A calcium atom occupying a gallium lattice site in hexagonal GaN (charge +1, spin 1, about Cs symmetry, nucleus: Ga with 4 N at 1.93 to 1.95 Å, 4.68 Å from the atom with the most spin, mean of 2 alike) was studied in PBEsol on HSE06 geometries (remark: the isotropic part lacks core polarization), where its isotropic hyperfine parameter a(⁶⁹Ga) equals -7.26 MHz and its axial hyperfine coupling constant b of ⁶⁹Ga (with A∥ = a + 2b) equals 1.32 MHz.